| Formula | Symmetry | System | Method | Remark | Result |
|---|---|---|---|---|---|
| bare Cu(111) | - | Ir atom (bonded to 5 C, and to 4 Cu of the surface) of intact adsorbed (1,3-cyclohexadiene)(methylcyclopentadienyl)iridium, coverage 0.67 per nm² | r2SCAN on r2SCAN+rVV10 geometries | partly dissociated, with a bond stretched by over 18% | Bader charge of Ir (ground state) 0.14 e; Bader charge of Ir (with the core hole, counting its charge) -0.04 e; adsorbate's gain of Bader electrons with the core hole (which overstates the charge transfer) 1.02 |
| iridium monosilicide | Pnma, #62 | MnP-type, b < a < c | r²SCAN | - | Bader charge of Ir (on the site beside 6 Si and 2 Ir) -1.32 e; Bader charge of Si (on the site beside 6 Ir and 2 Si) 1.32 e |
| OsAl | Pm-3m, #221 | Ir diffusing by the vacancy mechanism, substitutional on the Os site, paired with V_Os | r²SCAN | - | Bader charge of Ir (in the lowest state) -2.55 e; magnetic moment of Ir (in the lowest state) 0 μB; relaxation volume (in the lowest state) -2.1 Å³; shortest Ir-Al distance (in the lowest state) 2.60 Å; shortest Ir-Os distance (in the lowest state) 2.99 Å |
| atomic Ir incorporated interstitially in a-C:H ([H] = 36 at.%) | - | charge state 0, ground-state site in each structural model, averaged over models | r²SCAN | the glass is a bond-switching model; charge or spin leaves the guest in some cells | Bader charge of Ir 0.38 e; net spin moment 1 μB |